Calculations on Ba2 O6 Sn1 Zr1 (space group Fm-3m) with LDA (remark: doubtful: it includes the strain energy of another functional's geometry) yield an energy of mixing from BaZrO3 and BaSnO3 in the I4/mcm structure of -31.06 meV/atom.